First-principles data

formula & symmetry & system & method & remark & pressure derivative of the (+1/0) level position above the valence-band maximum [meV/GPa] & d(E_C − E_T)/dp, +1/0 level [meV/GPa] \\
\hline
rhombohedral lanthanum aluminate & #167 & strontium at the lanthanum position, lowest-energy structure taken separately for each charge & HSEsol & rough, as the host's stress is far from linear; not checked against measurements & -4 & -7 \\